orthorhombic AgSCN in Pnnm | DFT (r2SCAN) | λ (r2SCAN, 0.05 holes/atom): 0.40 | r2SCAN logarithmically averaged phonon energy ħω_log at a doping of 0.05 holes per atom: 8.0 meV | r2SCAN superconducting transition temperature from anisotropic theory with 0.05 holes per atom: 0.4 K | r2SCAN T<sub>c</sub> for p-type doping of 0.05 holes per atom: 0.3 K